Hf3MoRu2 [P4/mmm]; hybrid DFT (HSE06); E<sub>form</sub> -0.6 eV per atom
Na<sub>2</sub>ZrAs<sub>2</sub> [P-3m1]; PET-OMat-S (machine-learned potential); E<sub>form</sub> -0.6 eV per atom
Ag<sub>2</sub>AlGaS<sub>4</sub> [I-4]; r2SCAN+D4 (remark: doubtful: it includes the strain energy of another functional's geometry); E<sub>form</sub> -0.8 eV per atom
SrZn<sub>3</sub>Ga [I4mm]; r2SCAN+SOC (remark: doubtful: it includes the strain energy of another functional's geometry); E<sub>form</sub> -0.3 eV per atom
WTi<sub>2</sub>VC<sub>4</sub> [Pmm2]; r2SCAN-L (remark: doubtful: it includes the strain energy of another functional's geometry); E<sub>form</sub> -0.2 eV per atom
NaGeAs [R3m]; vdW-DF; E<sub>form</sub> -0.3 eV per atom
AgBiSCl<sub>2</sub> [Cmcm]; DFT-PBEsol; E<sub>form</sub> -0.6 eV per atom
TlCu3O2 [P-3m1]; WC (remark: doubtful: it includes the strain energy of another functional's geometry); E<sub>form</sub> -0.4 eV per atom
Sn<sub>3</sub>SiO<sub>8</sub> [R-3]; hybrid DFT (HSE06) (remark: doubtful: it includes the strain energy of another functional's geometry); E<sub>form</sub> -1.7 eV per atom
SrSnS<sub>2</sub> [P4/mmm]; DFT (r2SCAN); E<sub>form</sub> -1.5 eV per atom
RbNa4CuO2Se [P4/mmm]; DFT (r2SCAN); E<sub>form</sub> -1.2 eV per atom
Li<sub>2</sub>SiSe<sub>3</sub> [Cc]; DFT-PBEsol; E<sub>form</sub> -0.9 eV per atom
MgSbAs [Pna21]; PET-OMat-S (machine-learned potential); E<sub>form</sub> -0.2 eV per atom
SrPtCuZn [R3m]; BEEF-vdW; E<sub>form</sub> -0.5 eV per atom
Mn<sub>3</sub>CrRu<sub>4</sub> [Im-3m]; DFT-PBEsol; E<sub>form</sub> 0.1 eV per atom
SrCdAsI [R-3m]; r2SCAN+rVV10 (remark: doubtful: it includes the strain energy of another functional's geometry); E<sub>form</sub> -1.3 eV per atom
CsRbPtH<sub>2</sub> [R3m]; RPA@r2SCAN; E<sub>form</sub> -0.3 eV per atom
Zr4AuCu [Cmmm]; DFT (r2SCAN); E<sub>form</sub> -0.3 eV per atom
C40 VSi2 [P6222]; r2SCAN-L; E<sub>form</sub> -0.3 eV per atom [measured: formation enthalpy -125.52 kJ/mol, or -0.43364 eV/atom (298 K)]
FeCu<sub>3</sub>C<sub>6</sub>N<sub>6</sub> [P-31m]; SCAN (remark: doubtful: it includes the strain energy of another functional's geometry); E<sub>form</sub> 0.3 eV per atom
Y<sub>3</sub>RhAl<sub>3</sub>Sn<sub>2</sub> [P-62m]; MS-B86bl; E<sub>form</sub> -0.8 eV per atom
RuNi<sub>2</sub>Al<sub>3</sub> [P4/mmm]; DFT-PBEsol; E<sub>form</sub> -0.7 eV per atom
NaBeP [P63/mmc]; MACE-MPA-0 (machine-learned potential); E<sub>form</sub> -0.5 eV per atom
MnNi3Ga2 [P-3m1]; hybrid DFT (HSE06) (remark: doubtful); E<sub>form</sub> -0.4 eV per atom
La<sub>2</sub>NiPtSi<sub>2</sub> [Pc]; MACE-MPA-0 (machine-learned potential); E<sub>form</sub> -0.9 eV per atom
CaZnSi [I4<sub>1</sub>md]; DFT-PBEsol; E<sub>form</sub> -0.4 eV per atom
InGa<sub>2</sub>P<sub>3</sub> [P6<sub>3</sub>mc]; PET-OMAD-S (machine-learned potential); E<sub>form</sub> -0.3 eV per atom
InAl<sub>4</sub>P<sub>4</sub>As [R3m]; DFT-PBEsol; E<sub>form</sub> -0.5 eV per atom
K<sub>6</sub>Cu<sub>2</sub>IBr<sub>3</sub> [C2]; hybrid DFT (HSE06); E<sub>form</sub> -1.1 eV per atom
Y<sub>3</sub>ScC<sub>2</sub>Se<sub>2</sub> [P3m1]; optB88-vdW; E<sub>form</sub> -1.3 eV per atom
OsPt<sub>5</sub> [Cmmm]; r2SCAN+rVV10; E<sub>form</sub> 0.1 eV per atom
Li<sub>2</sub>SrTiO<sub>4</sub> [I-42m]; BEEF-vdW; E<sub>form</sub> -2.8 eV per atom